Computed values

| crystal | symmetry | case | functional | remark | isotropic hyperfine coupling A_iso of the ⁷³Ge nucleus [MHz] | ⁷³Ge axial hyperfine parameter b (defined by A∥ = a + 2b) [MHz] |
|---|---|---|---|---|---|---|
| diamond-cubic germanium | Fd-3m, cubic | gallium-sulfur pair (Ga_Ge–S_Ge), at the measured lattice, charge 0, spin 1/2, about C3v symmetry, nucleus: Ge with 4 Ge at 2.45 Å, 7.94 Å from the atom with the most spin, mean of 6 alike | DD-PBE0 on HSE06 geometries | the cell is far too small for this state; sensitive to the k-mesh; the isotropic part lacks core polarization | -13.1 | -0.23 |